| Compound | Case | Method | Remark | Result |
|---|---|---|---|---|
| formation of [Ga(C2O4)2(H2O)2]⁻ from [Ga(C2O4)(H2O)4]⁺ and C2O4²⁻ in aqueous solution with release of 2 H2O | ligand, in any protonation state: oxalate | r²SCAN-D4/SMD//B3LYP-D4 with no outer waters | the same calculation in ωB97M-V/SMD missed its lab check; the method's mean absolute error on like measurements is 8.8 log units | log10 of the binding constant at 25 °C 20.2 |
| solution-phase equilibrium C2H6O7P2²⁻ + [Co(H2O)6]²⁺ ⇌ [Co(C2H6O7P2)(H2O)4]⁰ + 2 H2O (solvent: water) | ligand, in any protonation state: 1-hydroxyethane-1,1-diphosphonate | r²SCAN-D4/SMD//B3LYP-D4 with 12 explicit outer waters | the same calculation in ωB97M-V/SMD missed its lab check; the method's mean absolute error on like measurements is 1.9 log units | log10 of the binding constant at 25 °C 8.7 |
| aqueous equilibrium [Al(H2O)6]³⁺ + C6H6NO6³⁻ ⇌ [Al(C6H6NO6)(H2O)2] + 4 H2O | ligand, in any protonation state: nitrilotriacetate | PBE0-D3(BJ)/SMD//B3LYP-D4 with no outer waters | the same calculation in ωB97M-V/SMD missed its lab check; the method's mean absolute error on like measurements is 8.8 log units | log10 of the binding constant at 25 °C 47.4 |
| reaction [Ru(NH2OH)2(H2O)4]³⁺ + NH2OH ⇌ [Ru(NH2OH)3(H2O)3]³⁺ + H2O in aqueous solution | ligand, in any protonation state: hydroxylamine | LC-ωPBE-D3(BJ)/SMD//B3LYP-D4 with no outer waters | the same calculation in ωB97M-V/SMD missed its lab check; the method's mean absolute error on like measurements is 8.8 log units | log10 of the binding constant at 25 °C 8.5 |
| displacement of H2O from neutral [IrCl3(H2O)3] by Cl⁻ in water to give the [IrCl4(H2O)2]⁻ anion | - | ωB97M-V/SMD//B3LYP-D4 with no outer waters | this method missed its lab check; the method's mean absolute error on like measurements is 8.1 log units | log10 of the binding constant at 25 °C 8.1; standard Gibbs energy of reaction at 25 °C -46.2 kJ/mol |
| the aqueous equilibrium [Sn(H2O)5]²⁺ + C3H4N2 ⇌ [Sn(C3H4N2)(H2O)3]²⁺ + 2 H2O | ligand, in any protonation state: imidazole | PBE0-D3(BJ)/SMD//B3LYP-D4 with no outer waters | the same calculation in ωB97M-V/SMD missed its lab check; the method's mean absolute error on like measurements is 8.8 log units | log10 of the binding constant at 25 °C 5.6 |
| the aqueous equilibrium [Pd(H2O)4]²⁺ + CH2N5⁻ ⇌ [Pd(CH3N5)(OH)(H2O)2]⁺ + H2O | ligand, in any protonation state: 5-aminotetrazolate | r²SCAN-D4/SMD//B3LYP-D4 with 12 explicit outer waters | the same calculation in ωB97M-V/SMD missed its lab check; the method's mean absolute error on like measurements is 1.9 log units; a structure keeps a stray imaginary mode | log10 of the binding constant at 25 °C 10.2 |
| reaction [Cu(H2O)4]⁺ + C6H12NO4⁻ ⇌ [Cu(C6H12NO4)(H2O)] + 3 H2O in aqueous solution | ligand, in any protonation state: bicinate | ωB97M-V/SMD//B3LYP-D4 with no outer waters | this method missed its lab check; the method's mean absolute error on like measurements is 8.1 log units | log10 of the binding constant at 25 °C 10.7; standard Gibbs energy of reaction at 25 °C -61.2 kJ/mol |